DFT results

B1-MgO/B1-BeO (110) superlattice, 1 and 1 cation planes in turn, stress-free, space group P21, pseudocubic axes a ≤ b, single domain at 0 K and fixed strain | DFT-LDA (remark: not checked against measurements; the rock-salt cell is probably only metastable; r2SCAN+rVV10 misses the rise in permittivity seen in real (Be,Mg)O films) | finite-field dielectric constant along the stacking direction between ±1 MV/cm: 7.73 | induced dipole moment per unit volume perpendicular to the layers at 1 MV/cm: 0.60 μC cm⁻² | stored energy density ∫E dP from 0 to 1 MV/cm normal to the layers: 0.30 J/cm³
r-TiO2 (rutile phase), (001) film biaxially strained by +2%, I-4 structure, indexed on the parent rutile cell with a ≤ b, single domain, clamped at constant strain, 0 K | DFT (PBEsol) (remark: the same calculation in r2SCAN+rVV10 missed its lab check; the field probably drives it into or near another form; undoped rutile TiO2 comes out much too soft) | out-of-plane dielectric constant between fields of ±1 MV/cm: 530 | through-thickness polarization induced by a 1 MV/cm field: 46.87 μC cm⁻² | energy stored per unit volume at a through-thickness field of 1 MV/cm: 24.85 J/cm³
perovskite (SrTiO3)_4 containing 3 substitutional Ba at Sr positions, lowest arrangement found, (001) film clamped to the lattice of LaNiO3, space group P4mm, pseudocubic axes a ≤ b, single domain at 0 K and fixed strain | r²SCAN+rVV10 with PBEsol's Born charges and ε∞ (remark: this method missed its lab check; for one orientation of the dopants; the cell is polar, so this may be a frozen ferroelectric's response; omits the quantum motion that keeps real SrTiO3 non-polar) | out-of-plane dielectric constant between fields of ±1 MV/cm: 17.6 | out-of-plane induced polarization at 1 MV/cm (stiffer sense): 1.46 μC cm⁻² | energy stored per unit volume at a through-thickness field of 1 MV/cm of the stiffer polarity: 0.72 J/cm³
anatase polymorph of TiO2 with substitution of 1 Ti by P and 1 O by N in every 8 formula units, lowest-energy configuration in the search, zero-stress geometry, symmetry P1, a ≤ b along the parent anatase axes, single-domain crystal at constant strain, 0 K | r²SCAN+rVV10 with PBEsol's Born charges and ε∞ (remark: this method missed its lab check; the cell is polar, so this may be a frozen ferroelectric's response) | relative permittivity εr in the b direction from the D–E chord between ±1 MV/cm: 62.5 | induced polarization along b at 1 MV/cm (stiffer sense): 3.89 μC cm⁻² | stored energy density ∫E dP from 0 to 1 MV/cm along b, on the stiffer side of the P–E curve: 1.84 J/cm³ | P(1 MV/cm) − P(0) along the softer sense of b: 7.00 μC cm⁻² | stored energy density ∫E dP from 0 to 1 MV/cm along b, on the softer side of the P–E curve: 3.76 J/cm³
CaHfO3 (perovskite), fully relaxed Pnma, axes apc ≤ bpc ≤ cpc, single-domain response at 0 K and constant strain | DFT (PBEsol) (remark: not checked against measurements) | effective dielectric constant along the a axis over a ±1 MV/cm field range: 40.8 | induced dipole moment per unit volume along a at 1 MV/cm: 3.52 μC cm⁻² | dielectric energy density under a field of 1 MV/cm applied along a: 1.76 J/cm³
anatase-phase TiO2 with 1 Mg substituted for Ti and 2 H inserted interstitially in a cell of 8 formula units, lowest-energy configuration in the search, zero-stress geometry, symmetry P1, a ≤ b along the parent anatase axes, single-domain crystal at constant strain, 0 K | DFT (PBEsol) (remark: the same calculation in r2SCAN+rVV10 missed its lab check) | relative permittivity εr in the b direction from the D–E chord between ±1 MV/cm: 63.1 | induced polarization along b at 1 MV/cm (stiffer sense): 5.17 μC cm⁻² | stored energy density ∫E dP from 0 to 1 MV/cm along b, on the stiffer side of the P–E curve: 2.46 J/cm³ | P(1 MV/cm) − P(0) along the softer sense of b: 5.83 μC cm⁻² | stored energy density ∫E dP from 0 to 1 MV/cm along b, on the softer side of the P–E curve: 2.81 J/cm³
a (100) superlattice of rutile TiO2 and ZrO2, 3 and 3 cation planes in turn, stress-free, space group P2, the ideal rutile cell's axes, single domain at 0 K and fixed strain | r²SCAN+rVV10 with PBEsol's Born charges and ε∞ (remark: this method missed its lab check; the cell is polar, so this may be a frozen ferroelectric's response; undoped rutile TiO2 comes out much too soft) | finite-field dielectric constant along the stacking direction between ±1 MV/cm: 44.1 | induced dipole moment per unit volume perpendicular to the layers at 1 MV/cm: 3.81 μC cm⁻² | stored energy density ∫E dP from 0 to 1 MV/cm normal to the layers: 1.90 J/cm³
Ruddlesden-Popper phase Sr5Ti4O13, (001) film clamped to the lattice of SrVO3, space group Ccce, the ideal Ruddlesden-Popper cell's axes a ≤ b, single domain at 0 K and fixed strain | r²SCAN+rVV10 with PBEsol's Born charges and ε∞ (remark: this method missed its lab check) | out-of-plane dielectric constant between fields of ±1 MV/cm: 69.6 | through-thickness polarization induced by a 1 MV/cm field: 6.07 μC cm⁻² | energy stored per unit volume at a through-thickness field of 1 MV/cm: 3.01 J/cm³
anatase TiO2 co-doped with 2 In and 2 Ta on Ti sites per 8 formula units, most stable ordering identified (P-1), optimized at zero stress, undistorted anatase axes labeled so that a ≤ b, single-domain state at 0 K and fixed strain | DFT-LDA (remark: the same calculation in r2SCAN+rVV10 missed its lab check) | relative permittivity εr in the b direction from the D–E chord between ±1 MV/cm: 42.5 | field-induced polarization along b at 1 MV/cm: 3.67 μC cm⁻² | charged energy density for a b-axis field of 1 MV/cm: 1.81 J/cm³
SrTiO3 (perovskite), (111) film clamped to the lattice of BaSnO3, space group Cc, pseudocubic axes a ≤ b ≤ c, single domain at 0 K and fixed strain | r²SCAN+rVV10 with PBEsol's Born charges and ε∞ (remark: this method missed its lab check; the cell is polar, so this may be a frozen ferroelectric's response; omits the quantum motion that keeps real SrTiO3 non-polar) | out-of-plane dielectric constant between fields of ±1 MV/cm: 32.6 | out-of-plane induced polarization at 1 MV/cm (stiffer sense): 2.79 μC cm⁻² | energy stored per unit volume at a through-thickness field of 1 MV/cm of the stiffer polarity: 1.40 J/cm³
SrTiO3 (perovskite), (111) film clamped to the lattice of SrNbO3, space group Cc, pseudocubic axes a ≤ b ≤ c, single domain at 0 K and fixed strain | r²SCAN+rVV10 with PBEsol's Born charges and ε∞ (remark: this method missed its lab check; the cell is polar, so this may be a frozen ferroelectric's response; omits the quantum motion that keeps real SrTiO3 non-polar) | out-of-plane dielectric constant between fields of ±1 MV/cm: 62.0 | out-of-plane induced polarization at 1 MV/cm (stiffer sense): 5.24 μC cm⁻² | energy stored per unit volume at a through-thickness field of 1 MV/cm of the stiffer polarity: 2.61 J/cm³
anatase phase of SnO2, stress-free, space group I41/amd, the ideal anatase cell's axes a ≤ b, single domain at 0 K and fixed strain | DFT (PBEsol) (remark: the same calculation in r2SCAN+rVV10 missed its lab check) | relative permittivity εr in the b direction from the D–E chord between ±1 MV/cm: 10.4 | field-induced polarization along b at 1 MV/cm: 0.83 μC cm⁻² | charged energy density for a b-axis field of 1 MV/cm: 0.42 J/cm³